Crystal	Space group	Case	Functional	Computed band gap [eV]
Ga3AlAs2Sb2	Pmm2	on the lattice of Ga3AlP2Sb2	HSE06	0.90
Ca2PdAu	Fm-3m	+1% biaxial strain in the (110) plane	r2SCAN	0.00
laitakarite (Bi4Se3)	R-3m	-	rVV10	0.00
NbReS3Se	P3m1	-	rVV10	0.00